ωB97M-V/C-PCM//B3LYP-D4 predicts that the formation of H2O and GeH2F(SiH3) from HF and GeH2(OH)(SiH3) in aqueous solution (non-ionized species at 1 mol·L⁻¹ in pure water, solvent not modeled explicitly) (remark: checked against only a few measurements) has a Gibbs free energy of reaction at 25 °C of -28.4 kJ mol⁻¹.

ωB97X-D3(BJ) gives gaseous SiH3(iPr) (name: isopropylsilane) an E_ZPE of 3.243 eV.

DFT-r2SCAN predicts that Zn_i in α-aluminum(III) oxide (charge state +2) has a distance between Zn and its 6 nearest O neighbours of 1.99 Å, a stretching force constant between zinc and each of its 6 nearest oxygen atoms of 6.7 eV/Å², a distance between Zn and its 2 nearest Al neighbours of 2.26 Å and a stretching force constant between zinc and each of its 2 nearest aluminum atoms of 10.3 eV/Å².

PBE0-D3(BJ)//ωB97X-D3(BJ) gives the gas-phase dissociative electron attachment e⁻ + BuPO3H2 → CH3CH2CH2CH2P(O)OH⁻ + OH (parent molecule: butylphosphonic acid) (remark: not checked against measurements) an Eth (thermochemical, 0 K) of 3.24 eV.